Computed values

1. Co3Au in Pm-3m, cubic: EAM (force field) isotropic shear modulus μ (Hill approximation) 53.16 GPa, Young's modulus (Voigt–Reuss–Hill average) 144.7 GPa, largest normal-mode wavenumber at the simulation cell's Brillouin-zone center 249.3 cm-1, mixing energy relative to Au and Co in the Fm-3m structure -35.84 meV per atom, Poisson's ratio (Hill) 0.361, polycrystalline longitudinal elastic wave velocity vl 4.459 km/s
2. Cs2SnBrCl5 in I4mm, tetragonal: PBEsol isotropic shear modulus μ (Hill approximation) 6.17 GPa, Young's modulus (Voigt–Reuss–Hill average) 15.62 GPa, largest normal-mode wavenumber at the simulation cell's Brillouin-zone center 290.5 cm-1, enthalpy of mixing ΔH_mix from the Fm-3m end members Cs2SnCl6 and Cs2SnBr6 2.289 meV per atom, Poisson's ratio (Hill) 0.265, polycrystalline longitudinal elastic wave velocity vl 2.269 km/s
3. Tl3AsSeS2 in Cm: MACE-MPA-0 (machine-learned potential) isotropic shear modulus μ (Hill approximation) 3.86 GPa, Young's modulus (Voigt–Reuss–Hill average) 10.39 GPa, largest normal-mode wavenumber at the simulation cell's Brillouin-zone center 327.0 cm-1, Poisson's ratio (Hill) 0.346, polycrystalline longitudinal elastic wave velocity vl 1.581 km/s, S-wave velocity of the polycrystalline material 0.767 km/s
4. ordered Hf0.2Zr0.4Ti0.4N in C2/m, monoclinic: PET-OMat-S (machine-learned potential) isotropic shear modulus μ (Hill approximation) 139.7 GPa, Young's modulus (Voigt–Reuss–Hill average) 350.7 GPa, Poisson's ratio (Hill) 0.255
5. Ag5CuSn2 in Pm, monoclinic: PET-OMAD-S (machine-learned potential) isotropic shear modulus μ (Hill approximation) 27.57 GPa, Young's modulus (Voigt–Reuss–Hill average) 75.46 GPa, Poisson's ratio (Hill) 0.368
6. PtCuSn2 in P-3m1, trigonal: PET-OMAD-S (machine-learned potential) isotropic shear modulus μ (Hill approximation) 36.71 GPa, Young's modulus (Voigt–Reuss–Hill average) 98.49 GPa, C11 138.2 GPa, C12 90.73 GPa, C13 72.29 GPa, C33 188.1 GPa
7. CoCu in P-6m2, hexagonal: MACE-MPA-0 (machine-learned potential) isotropic shear modulus μ (Hill approximation) 59.22 GPa, Young's modulus (Voigt–Reuss–Hill average) 158.4 GPa, C11 278.5 GPa, C12 175.1 GPa, C13 74.31 GPa, C33 273.1 GPa
8. NaLiCrO4 in Cmcm, orthorhombic: PET-OMAD-S (machine-learned potential) isotropic shear modulus μ (Hill approximation) 16.91 GPa, Young's modulus (Voigt–Reuss–Hill average) 44.99 GPa, largest normal-mode wavenumber at the simulation cell's Brillouin-zone center 941.5 cm-1